{"formula": "tetragonal InAg₂Gd", "sg": "No. 123", "case": "ordered, space group P4/mmm, 67% unlike pairs", "xc": "HISS", "remark": "doubtful: it includes the strain energy of another functional's geometry", "energy relative to the Fm-3m order [meV/atom]": 189.5}
{"formula": "tetragonal RuTiSr₂O₆", "sg": "No. 123", "case": "ordered, space group P4/mmm, 33% unlike pairs", "xc": "r2SCAN+D3(BJ)", "remark": "doubtful: it includes the strain energy of another functional's geometry", "energy relative to the Fm-3m order [meV/atom]": 34.46}
{"formula": "Sr6AlGaO2", "sg": "P4/mmm", "case": "P4/mmm order with 33% unlike pairs", "xc": "PET-OMat-S (machine-learned potential)", "energy relative to the Fm-3m order [meV/atom]": 0.055}
{"formula": "tetragonal ordered Mg₀.₅Zn₀.₅Pd", "sg": "No. 123", "case": "ordered, space group P4/mmm, 33% unlike pairs", "xc": "SevenNet-0 (machine-learned potential)", "energy relative to the Fm-3m order [meV/atom]": -13.20}